Calculated properties

Within RPBE, Ti9C4 [P31m] (compare: mixture) is found to have a RPBE equilibrium volume of 13.90 A^3/atom, a RPBE enthalpy of formation ΔH_f at 0 K of -0.533 eV atom⁻¹ and a maximum atomic moment m_max at the RPBE level of 0.00 μ_B.